{"formula": "In4 P3 Sb1", "sg": "#25", "xc": "HISS+SOC", "electron band mass [m_e]": 0.08}
{"formula": "CdIn2TeSSe2", "sg": "P1", "xc": "GGA-PBEsol", "electron band mass [m_e]": 0.11}
{"formula": "Hf1 N6 Ti2 Zn3", "sg": "#12", "xc": "LAK", "electron band mass [m_e]": 0.77}
{"formula": "Ti2Fe3P2", "sg": "R3m", "xc": "WC", "remark": "doubtful", "electron band mass [m_e]": 1.21}
{"formula": "SnGe5Se5Te", "sg": "P3m1", "xc": "OFR2", "electron band mass [m_e]": 0.27}
{"formula": "TiSb2O6F2", "sg": "P-3", "xc": "r²SCAN+D3(BJ)", "remark": "doubtful", "electron band mass [m_e]": 1.50}
{"formula": "Ba4Si3O10", "sg": "I4/mmm", "xc": "GGA-PBEsol", "electron band mass [m_e]": 0.44}
{"formula": "Sc3InYN5", "sg": "Imm2", "xc": "r²SCAN+SOC", "electron band mass [m_e]": 0.34}